| Crystal | Symmetry | Case | Functional | Remark | Result |
|---|---|---|---|---|---|
| Nb6AsP5 | Imm2 | (010) surface, 10.1 Å film | r2SCAN | doubtful: it includes the strain energy of another functional's geometry | surface energy γ 2.89 J m-2 |
| VMnB2 | Amm2 | (010) surface, 4.5 Å film | PBEsol | doubtful | work function Φ 4.54 eV |
| aluminum scandium oxide (AlScO3) | R32 | - | PBEsol | - | electron band mass 1.81 m_0 |
| FeGeSi | Ima2 | (010) surface, 5.7 Å thin film | PBEsol | - | average distance from each atom to its closest neighbor 2.292 Å; film thickness (nucleus to nucleus) 4.650 Å; shortest interatomic distance 2.244 Å |
| V2CO | R-3m | (11-20) surface, 8.7 Å thin film | PBE | - | electronic DOS in a window of about ±0.2 eV centered on the Fermi energy 0.632 states/eV per atom |
| scheelite zirconium germanate | - | (001) surface, 7.9 Å thin film | HSE06@PBE | - | electron affinity 2.97 eV |
| ScInN2 | - | (010) film, about 8 Å thick ({110} on the underlying cubic axes) | r2SCAN | - | ionization potential 4.25 eV |
| half-Heusler NiHfSi | - | - | rSCAN | doubtful: it includes the strain energy of another functional's geometry | formation enthalpy -0.86 eV per atom |
| ordered Ba0.5Ca0.5Mg4Y | P3m1 | - | r2SCAN | - | electronic DOS in a window of about ±0.4 eV centered on the Fermi energy 0.781 states/eV per atom |
| ordered MoS0.5Se1.5 | P2/m | two-dimensional (2D) nanosheet, 3 monolayers | PBE+D3(BJ) | - | cleavage energy Ecl 0.57 J m-2 |
| PtTe2 | P-3m1 | (10-10) surface, 14.0 Å film | PBE | - | electronic DOS in a window of about ±0.2 eV centered on the Fermi energy 0.391 states/eV per atom |
| ordered Co3NiSi1.5Ge0.5 | Pm | - | MACE-MPA-0 (machine-learned potential) | - | shear modulus (VRH average) 89.60 GPa; aggregate Young's modulus Y (VRH) 236.1 GPa; maximum zone-centre vibrational frequency of the computational cell 367.0 cm⁻¹; formation energy referenced to the Pm phases of Co3NiGe2 and Co3NiSi2 5.240 meV/atom; VRH Poisson's ratio 0.317; vL (polycrystal) 6.484 km/s |
| ordered Cd0.5Hg0.5Te0.125S0.375Se0.5 | R3m | - | HSE06 | doubtful: it includes the strain energy of another functional's geometry | formation energy referenced to the R3m phases of CdHgSSe and CdHgTeSe 7.696 meV/atom |
| MgCd2Zn3O6 | P3m1 | Al substituting for Zn (site 3 of 3), 16.7% Al | PBE | doubtful | total spin magnetic moment of the cell 0.100 μ_B; highest spin magnetic moment among all atomic sites 0.018 μ_B |
| GeBiInTe4 | R3m | two-dimensional (2D) nanosheet, layer number N = 1 | PBE | doubtful | electron affinity 4.58 eV |
| B2 FeRh | Pm-3m | (110) surface, 10.6 Å film | PBE | - | electronic DOS in a window of about ±0.2 eV centered on the Fermi energy 0.816 states/eV per atom; spin polarisation near the Fermi level -68.70 %; highest spin magnetic moment among all atomic sites 3.267 μ_B |